Simulation summary

[RPBE//rev-vdW-DF2] the reaction CNH2* → NH2* + C* on Al-terminated Ni2Al3(10-11) (remark: not checked against measurements): reaction energy relative to isolated adsorbed species, without coadsorbate interactions = -1.56 eV
[optB88-vdW//rev-vdW-DF2] reaction Al(hfac)Cl2* → AlCl2* + hfac* on Al/Cu-terminated η2-CuAl(001) (axes b < c < a), hfac: hexafluoroacetylacetonate (remark: this method puts whole depositions too far uphill): reaction energy relative to isolated adsorbed species, without coadsorbate interactions = 0.75 eV
[rev-vdW-DF2] the reaction Mo(PF3)* → Mo* + PF3* on Mo/N-terminated β-Mo2N(001) (remark: this method puts whole depositions too far uphill): reaction energy relative to isolated adsorbed species, without coadsorbate interactions = 0.26 eV
[rev-vdW-DF2//r2SCAN+rVV10] otherwise clean germanium (001)-(2×1) surface, reaction Ga(C2H5)2* → GaC2H5* + H* + C2H4(g) (β-hydride elimination; the group's β H atom goes to a surface Ge atom that is three or more bonds from its site) at the two atoms of one dimer (Ge-Ga(C2H5)2 and Ge-H), 2.56 nm² cell (remark: not checked against measurements; the surface rearranged as it relaxed): reaction energy to the separated products = 0.67 eV, energy change of reaction up to the adsorbed products = 0.34 eV, energy of desorption of the gaseous product = 0.33 eV
[rev-vdW-DF2] the reaction SiF2N(CH3)2* → SiFN(CH3)2* + F* on Si-terminated HfSi(210) (axes b < c < a) (remark: not checked against measurements): reaction energy relative to isolated adsorbed species, without coadsorbate interactions = -0.20 eV
[rev-vdW-DF2] reaction CH3C(CH2)CH2* → tmm* + H* on Al-terminated NiAl(100), tmm: trimethylenemethane (remark: not checked against measurements): reaction energy relative to isolated adsorbed species, without coadsorbate interactions = -0.64 eV
[r2SCAN+rVV10] amorphous SiO_x (x = 1.5) in a supercell of composition Si₄₄O₆₆, reaction Si-O + NH3 → Si-NH2 + H-O of one molecule with one Si-O bond, at one 1.63 Å bond picked for a low product, with the attacked Si bonded to 4 O, and the leaving O to 2 Si at an angle of 153° to the bond (remark: this method missed its lab check on reaction energies; the glass is a bond-switching model): energy of reaction from the separated gas molecule and glass, negative when energetically favored = -0.04 eV
[r2SCAN+rVV10//rev-vdW-DF2] CH₃OH* dissociation to CH₃* and OH* on the Si termination of ZrSi₂(021) (c < a < b setting) (remark: not checked against measurements): reaction energy relative to isolated adsorbed species, without coadsorbate interactions = -2.51 eV
[rev-vdW-DF2] reaction NiCl₂* + H* → NiCl* + HCl* on the Ni(111) surface (remark: this method puts whole depositions too far uphill): reaction energy relative to isolated adsorbed species, without coadsorbate interactions = 1.83 eV
[r2SCAN+rVV10] a-SiBCN (8 at.% H, Si₂₈B₂₄N₅₄C₈H₁₀ supercell), reaction Si-N + HBr → Si-Br + H-N of one molecule with one Si-N bond, at one 1.77 Å bond picked for a low transition state and for a low product, with the attacked Si bonded to 3 N and 1 C, and the leaving N to 1 H, 1 B and 1 Si at angles of 108° and 146° to the bond (remark: this method missed its lab check on reaction energies; the glass is a bond-switching model; other bonds change too; this glass's gap and easiest reactions may be those of defects; the molecule splits at another bond first): energy of reaction from the separated gas molecule and glass, negative when energetically favored = -1.32 eV
[PBE0-D3(BJ) on r2SCAN+rVV10 geometries] borosilicate glass with four B to 15 Si (modelled as Si30B8O72), reaction Si-O + H2 → Si-H + H-O of one molecule with one Si-O bond, at one 1.63 Å bond picked as typical, with the attacked Si bonded to 4 O, and the leaving O to 2 Si at an angle of 126° to the bond (remark: the same calculation in r2SCAN+rVV10 missed its lab check on reaction energies; the glass is a bond-switching model): energy of reaction from the separated gas molecule and glass, negative when energetically favored = 1.42 eV
[r2SCAN+rVV10] NH₂/NH-terminated β-Si₃N₄(0001) (6.0 NH₂/nm², 6.0 NH/nm²), etch step (*N)2(*NH)TiF + HCl(g) → (*N)2TiClF···*NH2 (HCl adding across the Ti-N back bond (to *NH); Ti in place of the reacting Si atom), 1.50 nm² cell (remark: not checked against measurements): energy of reaction (infinitely separated reactants to product) = -0.96 eV